Ta2Sn in P63/mmc, on the lattice of Ta2Al by r2SCAN (remark: without LO-TO splitting) => highest phonon wavenumber at q = 0 (without LO–TO splitting) 259 cm⁻¹
C3 Ge1 Si4 in No. 25, +2% biaxial strain in (001), no Poisson relaxation by r2SCAN (remark: without LO-TO splitting) => highest phonon wavenumber at q = 0 (without LO–TO splitting) 757 cm⁻¹
Ge7 Si1 in No. 115, uniaxial [110] strain of -2% by LDA (remark: without LO-TO splitting) => highest phonon wavenumber at q = 0 (without LO–TO splitting) 393 cm⁻¹
As1 Ga1 In2 Sb2 in No. 156, (0001) in-plane biaxial strain of +1.5% by r2SCAN (remark: without LO-TO splitting) => highest phonon wavenumber at q = 0 (without LO–TO splitting) 214 cm⁻¹